Task: estimate the r²SCAN+rVV10 result for Ra2HfSe4 (I4/mmm, no. 139).
Answer: average volume per atom 31.9 Å3/atom